Simulation summary

r²SCAN+rVV10 predicts that the (100) facet of tetragonal Sr-Cd-Tl compound Sr4CdTl3 (space group #139) has a surface formation energy of 0.68 J/m2. r²SCAN+U predicts that monoclinic MgFeGe2O6 (space group #15) has a maximum local moment m_max of 3.41 μ_B and an energy of the lowest non-ferromagnetic order relative to the ferromagnetic state of -1 meV per magnetic atom. r²SCAN+DMFT at 600 K with a fixed double counting predicts that orthorhombic Mn-Ru compound Mn3Ru13 (space group #38) has a relative change in ρ at one-tenth of the assumed scattering rate of 36 %, a paramagnetic PF (DMFT, 600 K) of 1.3 μW/(cm K²) and a paramagnetic-state electron thermal conductivity at 600 K from dynamical mean-field theory of 67.7 W/(m K). Boltzmann equation in r²SCAN predicts that orthorhombic zinc germanium dinitride (space group #33) has a fractional contribution of intermode tunnelling to κph at T = 300 K from the phonon Boltzmann equation in r2SCAN of 0.30 %, a max-to-min anisotropy ratio of the phonon thermal conductivity at 300 K from r²SCAN BTE calculations of 1.10, a lattice thermal conductivity along the least conductive direction at 300 K (BTE, r2SCAN) of 62.34 W/(m K), a mean fractional phonon linewidth at T = 300 K from r²SCAN Boltzmann transport calculations of 0.72 % and an avg. lattice thermal conductivity (LTC) at 300 K with the r2SCAN meta-GGA of 65.0 W/(m K). Slack's formula on r²SCAN's elastic constants predicts that monoclinic Be5Te3Se2 (space group #5) has a κL (Slack, 300 K) of 11.5 W/(m K). r²SCAN+rVV10 predicts that orthorhombic Sr2Si5N8 (space group #31) has a V/N of 12.1 A^3/atom. r²SCAN, for the best-conducting or the mean polarisation predicts that Nb2Se (space group C2/m) (remark: above a zero of ε1 at 0.88 eV that is too damped to count) has a lowest plasmon energy (best-conducting or mean polarization) of 21.31 eV. DFT-PBEsol gives orthorhombic Sc6SbSe4 (space group #63) an incompressibility of 86 GPa. DFT-r2SCAN gives 3C-carborundum (space group #216) a lattice contribution to the thermal conductivity along a at 300 K (Boltzmann transport, r2SCAN functional) of 491.53 W/(m K), a BTE-calculated b-direction phonon thermal conductivity κph at 300 K in r2SCAN of 491.53 W/(m K), a κph ∥ c (300 K, BTE, r2SCAN) of 491.53 W/(m K), a Λ50 at 300 K (phonon BTE, r2SCAN) of 514.3 nm, a Tr(κL)/3 of the isotopically pure material at 300 K (BTE, r2SCAN functional) of 571.80 W/(m K) and a r2SCAN BTE 4ph share of heat-carrying phonon scattering at T = 300 K of 1.0 %. Experiment gives it a thermal conductivity of 4.9 W/(cm K) (β). DFT-r2SCAN gives orthorhombic TiCuSi (titanium copper silicide) (space group #62) a ΔHf of -0.57 eV per atom. an independent-particle absorption spectrum (r²SCAN, shifted to HSE06's gap) predicts that orthorhombic Ca3Sn2O7 (calcium tin oxide) (space group #36) has a calculated energy of the absorption threshold above the fundamental gap of 0.20 eV, a birefringence at a wavelength of 589 nm of 0.006 and an index of refraction n for 589 nm light of 1.91. r²SCAN+rVV10 gives the (110) surface of AgZn2AlSe4 (space group I-4) a surface formation energy of 0.74 J/m2. DFT-r2SCAN predicts that hexagonal LaHTe (space group #187) has an ω_log (r2SCAN, 0.05 holes/atom) of 14.0 meV. DFT-r2SCAN gives the (130) facet of orthorhombic Y3CBi (space group #63) a workfunction of 3.33 eV. DFT-HSE06 predicts that tetragonal Zn2OS (space group #122) has a largest principal value of the lattice thermal conductivity tensor at 300 K (HSE06, phonon BTE) of 20.96 W/(m K). r²SCAN+rVV10 predicts that the (010) surface of Cs4Sb2O5 (space group Cm) has a surface formation energy of 0.47 J/m2.